{"compound": "WSe2/MoSe2/WSe2 trilayer with AbA CaC AbA stacking", "system": "stacking listed bottom to top, anions in uppercase, layers strained to a common in-plane lattice constant", "method": "r²SCAN+rVV10", "remark": "not checked against measurements", "interlayer charge transfer (electrons moving from layer 1 up to layer 2) [×10¹² cm⁻²]": -0.47, "interlayer charge transfer (electrons moving from layer 2 up to layer 3) [×10¹² cm⁻²]": 0.47}
{"compound": "vertical heterostructure of bottom MoS2 (AbA), middle WS2 (BaB) and top WS2 (AbA) monolayers", "system": "stacking listed bottom to top, anions in uppercase, layers strained to a common in-plane lattice constant", "method": "r²SCAN+rVV10", "remark": "not checked against measurements", "interlayer charge transfer (electrons moving from layer 1 up to layer 2) [×10¹² cm⁻²]": -1.00, "interlayer charge transfer (electrons moving from layer 2 up to layer 3) [×10¹² cm⁻²]": 0.06}